r²SCAN gives Zr₆NbBi in Amm2, #38 a compression modulus of 98 GPa.

r²SCAN gives iridium-site rhodium (Rh_Ir) in SrIr₂O₆ in P3̄1m, #162 (1/6 substitution) (remark: doubtful) a unit-cell parameter a of 5.287 Å, a cell parameter along the c axis of 5.224 Å, an average distance from the impurity site to the 6 nearest atoms of 1.978 Å and a volume change per atom of -0.243 %.